- amorphous-phase InGaZnO4, O atom (neighbours Ga at 1.92 Å (which has 5 O), Zn at 1.98 Å (5 O), Zn at 2.02 Å (4 O), In at 2.24 Å (6 O)), defect-free, quenched sample 7, rearranged to a lower form, 1 eV broadening, energy scale calibrated to ZnO's measured peak: r2SCAN with half a core hole (remark: not checked against measurements; a learned potential made the glass) O K-edge absorption cross section at the 1st of 3 peaks 1.37 Mb, O K-edge absorption cross section at the 2nd of 3 peaks 0.66 Mb, O K-edge XANES peak cross-section (peak 3 of 3) 0.92 Mb